Simulation summary

Compound & Symmetry & System & Method & Remark & E$_{surf}$ [J m-2] \\
\hline
HfZr2N & Cmc21 & (010) surface & DFT (r2SCAN) & - & 1.81 \\
Pr$_2$MgSi$_2$ & P4/mbm & (221) facet & DFT (r2SCAN) & - & 1.25 \\
Nb$_2$CuSi$_2$ & Immm & (110) facet & DFT (r2SCAN) & - & 1.86 \\
SrRh$_3$Sb$_2$ & C2/m & (001) facet & DFT (PBEsol) & - & 1.20 \\
Ba$_3$O & R$\bar{3}$ & (10$\bar{1}$0) facet & DFT (r2SCAN) & - & 0.14 \\
Co$_2$SbTe & P$\bar{6}$m2 & (10$\bar{1}$1) facet & r²SCAN+rVV10 & - & 1.03 \\
SrSm$_2$FeSe$_5$ & I4/mcm & (102) facet & DFT (r2SCAN) & - & 0.44 \\
Cu$_2$GaAlS$_4$ & I$\bar{4}$ & (110) facet & DFT (r2SCAN) & - & 0.59 \\
Hf$_7$MoO$_{16}$ & P1 & (001) facet & DFT (r2SCAN) & may be polar & 1.43 \\
BaRu$_4$Sn$_6$ & I$\bar{4}$2m & (001) facet & RPBE & - & 0.92 \\
chalcopyrite CdGeAs$_2$ & - & (103) facet & DFT (r2SCAN) & - & 0.62 \\
Ag$_2$HgGeTe$_4$ & I$\bar{4}$ & (001) facet & r²SCAN+rVV10 & may be polar & 0.40 \\
La$_2$ZrO$_5$ & Pnma & (101) facet & r²SCAN+rVV10 & - & 1.07 \\
Cu$_2$CdSnTe$_2$S$_2$ & Fmm2 & (012) facet & r²SCAN+rVV10 & - & 0.46 \\
Sc$_3$C$_2$ & R$\bar{3}$m & (0001) facet & r²SCAN+D4 & - & 0.75 \\
B2 ScPt & Pm-3m & (110) surface & DFT (r2SCAN) & - & 1.27 \\
Ag$_2$CdSiTeS$_3$ & Cm & (010) facet & r²SCAN+rVV10 & - & 0.55 \\
Zr$_2$NiGa$_3$ & Cm & (31$\bar{1}$) facet, non-spin-polarized & DFT (r2SCAN) & - & 1.66 \\
ScRuAl & P$\bar{6}$m2 & (10$\bar{1}$1) facet & DFT (r2SCAN) & - & 1.34 \\
Y$_3$Ni$_2$Ga$_9$ & Immm & (130) facet, non-spin-polarized & DFT (r2SCAN) & - & 1.15 \\
Ru$_7$B$_3$ & P6$_3$mc & (10$\bar{1}$0) facet & DFT (r2SCAN) & - & 2.66 \\
Hf$_4$Rh$_5$Ir & C2/m & (510) facet & DFT (r2SCAN) & - & 2.11 \\
HfZr$_2$O & Pnna & (103) facet & DFT (r2SCAN) & - & 1.94 \\
Zn$_{32}$O$_{16}$TeSe$_{15}$ & I$\bar{4}$ & (102) facet & DFT (r2SCAN) & - & 0.54 \\
ReSi & P2$_1$3 & (211) facet & DFT (r2SCAN) & - & 2.66 \\
chalcopyrite CdSiAs2 & I-42d & (102) surface & r²SCAN+rVV10 & - & 0.79 \\
Zr8O3N2 & C2/m & (310) surface & DFT (r2SCAN) & - & 1.92 \\
BiGa$_2$S$_4$ & P4/nnc & (201) facet & DFT (r2SCAN) & - & 0.34 \\
Ga$_2$Te$_3$ & Cc & (021) facet & DFT (r2SCAN) & - & 0.36 \\
Cs$_3$AgSn$_4$ & Pmmn & (100) facet & r²SCAN+rVV10 & - & 0.32 \\
WIr2 & Pnma & (100) surface & DFT (r2SCAN) & - & 3.30 \\
Sr$_4$HfO$_6$ & R$\bar{3}$c & (11$\bar{2}$0) facet & DFT (r2SCAN) & - & 0.86 \\